Calculated properties

We ran PBE+D3(BJ) on SnF4 in I4/mmm (at 2 GPa) and found that its calculated band gap is 3.18 eV.
We ran revPBE on pyrite-type magnesium ditelluride ((111) biaxial strain, ε∥ = +1.5%, ε⊥ = 0) and found that its calculated band gap is 1.20 eV.
We ran DFT (PBE) on In₇GaP₆As₂ in Pm, #6 (remark: doubtful: the gap is so narrow that the bands may be crossed or inverted) and found that its calculated band gap is 0.12 eV.
When YInSi₂O₇ in C2, #5 is calculated with HSE06@PBE, the calculated band gap is 5.23 eV.
We ran revTPSS on hafnium diselenide (HfSe₂) in P3̄m1, #164 (lattice parameters set to HfS₂ values) and found that its calculated band gap is 0.00 eV. Experiment gives unstrained HfSe2 (P-3m1) a band gap of 1.13 eV.
We ran hybrid DFT (HSE06) on YGaAl₄N₆ in Cm, #8 (lattice parameters set to ScGaAl₄N₆ values) and found that its calculated band gap is 4.34 eV.
We ran DFT (PBEsol) on SrHg₂Si₂ in Imm2, #44 (+1.2% (001) biaxial strain) and found that its calculated band gap is 0.00 eV.
When PdLiAl₄ in R3̄m, #166 (P = 7.5 GPa) is calculated with SCAN, the calculated band gap is 0.00 eV.
When CdZnSnO₄ in Pmma, #51 is calculated with PBE+D3(BJ), the calculated band gap is 0.41 eV.
We ran PBE+D3(BJ) on K₂Ge₂Br₃I₃ in Cm, #8 and found that its calculated band gap is 0.64 eV.
We ran HSE06@PBE on CsSnClI₂ in P4/mmm, #123 and found that its calculated band gap is 0.83 eV.
When TlGaSeTe in R3m is calculated with PBE+D4, the calculated band gap is 0.00 eV.
When Ta₃NbO₁₀ in Pm, #6 is calculated with PBE0@PBE, the calculated band gap is 4.41 eV.
When Al2AsSb in R3m (+3% shear strain between [1-100] and [0001]) is calculated with HSE06@PBE, the calculated band gap is 1.18 eV.
When PdSiC in F4̄3m, #216 (lattice parameters set to NiSiC values) is calculated with DFT-LDA, the calculated band gap is 0.00 eV.
We ran r²SCAN+rVV10 on InGa₃O₆ in Cm, #8 and found that its calculated band gap is 1.87 eV. In experiments on (In0.25Ga0.75)2O3 (alloy), the band gap is 4.55 eV (film).